- titanium nitride (Fm-3m, no. 225), B step (close-packed, with a triangular microfacet) on the N-ended (111) surface, (332) vicinal model, 13.8 Å terrace width, non-reconstructed one-layer step, energetically preferred edge termination in PBEsol halfway between the chemical potential limits, 3-coordinate N as its lowest-coordinated atom, nitrogen deficiency of 0.67 atoms per edge repeat referenced to crystal and terraces: PBEsol (remark: the same calculation in r2SCAN+rVV10 missed its lab check; the unreconstructed terrace may be unstable against steps) step formation energy per period at chemical potentials midway between the elemental limits -709 meV, ledge energy per unit length at the centre of the chemical potential window set by the pure elements -238.3 meV/Å, E_step per period (Ti-rich, μ_Ti = μ of pure Ti) -2005 meV, E_step per period (N-rich, μ_N = μ of pure N) 586 meV
- gaseous As(tBu)Cl2, name: (tert-butyl)dichloroarsine: B2GP-PLYP-D3(BJ)//ωB97X-D3(BJ) vertical ionization energy 9.27 eV
- zinc oxide, (In_{Zn} + V_{Zn}) complex, charge +1, spin 1, about Cs symmetry, nucleus: Zn with 4 O at 1.94 to 2.00 Å, 2.0 Å from the atom with the most spin, mean of 2 alike, the higher in isotropic coupling's size of 2 such: r2SCAN on HSE06 geometries ⁶⁷Zn quadrupolar coupling constant C_Q 13.8 MHz, ∫(ρ↑ − ρ↓) dV over the atom's Voronoi cell 0.014 electrons
- bare Ir(111), Si atom (in C2H6ClSi; bonded to 2 C and Cl, and to Ir of the surface) of reacted SiMe2Cl2 (split into C2H6ClSi (on Ir) and Cl (on Ir)), coverage 0.98 per nm²: r2SCAN ΔSCF on r2SCAN+rVV10 geometries (remark: not checked against measurements; other products may be lower) core-level Si 2p3/2 binding-energy shift (relative to Si bonded to 2 C and 2 Cl in gaseous SiMe2Cl2, after adding the adsorbate-free surface's work function) -2.52 eV, initial-state part of the Si 2p3/2 shift (relative to Si bonded to 2 C and 2 Cl in gaseous SiMe2Cl2, after adding the adsorbate-free surface's work function) 0.09 eV, final-state (screening) part of the Si 2p3/2 shift (relative to Si bonded to 2 C and 2 Cl in gaseous SiMe2Cl2, after adding the adsorbate-free surface's work function) -2.61 eV
- freestanding ZrO2 membrane with (100) faces and 6 cation layers, derived from the centrosymmetric Pbcn polymorph, top and bottom surfaces each with 2 H2O added per 29 Å², Miller indices of the 5.0 × 5.6 × 5.2 Å cell: r2SCAN+rVV10 (remark: the same calculation in HSE06 missed its lab check; the Pbcn crystal isn't quite a minimum; sensitive to the arrangement of H; the k-mesh can miss a band edge) bulk-referenced ionization potential (average of the two surfaces) 6.24 eV
- polar orthorhombic (Pca21) ZrO2 with Y on 6.25% of the cation sites, Ce on 3.12% of the cation sites and compensating vacancies on 1.56% of the O sites, stress-free, one quasi-random Zr29Y2CeO63 cell, single domain, axis 1 the long one and 3 along the polarization as counted from fluorite: LDA (remark: not checked against measurements) stress-form piezoelectric constant (e33) -1.54 C m⁻², stress-form piezoelectric constant (e31) -0.49 C m⁻², stress-form piezoelectric constant (e32) -1.59 C m⁻², stress-form piezoelectric constant (e15) -0.01 C m⁻², stress-form piezoelectric constant (e24) 0.82 C m⁻²
- amorphous ternary oxide containing indium and gallium in a mole ratio of 1 to 2, O atom (bonded to 3 In and 1 Ga; 2.87 Å from the defect) at interstitial H (charge -1; as H on metal; nearest metals In at 1.8 Å, Ga at 1.9 Å, Ga at 3.2 Å, In at 3.3 Å and Ga at 3.7 Å): LAK on r2SCAN geometries (remark: such values missed their lab check; a learned potential made the glass; usually not the lowest form at this charge) C_Q (e²qQ/h) of ¹⁷O -2.54 MHz
- dimerized Si(100)-(2×1), θ(H) = 1 ML, one H on every dimer atom, reaction Si-H* + MoOCl4 → Si-MoOCl3* + HCl (ligand exchange on a hydrogen-ended surface), 1.18 nm² supercell: rev-vdW-DF2//r2SCAN+rVV10 (remark: not checked against measurements) reaction energy from separated reactants to separated products 0.02 eV, energy change from the separated reactants to the separated products, at the energetically preferred site found -0.08 eV, energy of the adsorbed products relative to the separated reactants, before desorption -0.05 eV, desorption energy of the gaseous product 0.07 eV
- reduced-density amorphous InGaZnO4 (ρ = 5.53 g cm⁻³), In atom (bonded to 5 O; 2.87 Å from the defect) at an O vacancy (charge +2; the missing O was bonded to 2 In and 1 Zn; nearest metals Zn at 2.8 Å, In at 2.9 Å, Zn at 3.2 Å, In at 3.3 Å and Ga at 3.6 Å): r2SCAN (remark: not checked against measurements; a learned potential made the glass; without the cell's charged background, about 0.2 eV higher per unit of positive charge; with the core hole its sign may differ) initial-state In 1s core-level binding energy shift relative to the In average in the defect-free film 0.10 eV, defect-induced initial-state shift in the In 1s binding energy of the same atom 0.18 eV
- α-PbO2-type TiO2 with 3 Ge for Ti in 8 formula units, one quasi-random cell, stress-free: LDA (remark: the same calculation in r2SCAN+rVV10 missed its lab check; these methods wrongly put other TiO2 phases below rutile; the α-PbO2-type cell's phonons weren't tested) relative energy (rutile = 0) -19.1 meV per formula unit
- the Al adatom on Al/Y-terminated D019 Al3Y(0001), ideal cut: r2SCAN + transition-state theory with r2SCAN vibrations (remark: this method missed its lab check on pure metals' adatoms; this ideal face wouldn't be stable in equilibrium) decimal logarithm of the defect diffusivity in cm²/s at 300 °C -8.4
- 4H-silicon carbide, erbium substituting for carbon, 4H polytype, Er displaced from the quasi-cubic C site into a vacancy-interstitial-like configuration, q = +3: PBEsol (remark: from a small supercell, whose images affect the defect strongly; sensitive to a small gap between the defect's levels) on-site spring constant k_min of erbium in the most compliant direction 9.4 eV/Å², intermediate principal value of the onsite force-constant tensor Φ_ii of the erbium atom 15.8 eV/Å², on-site IFC of Er (stiffest axis) 35.2 eV/Å²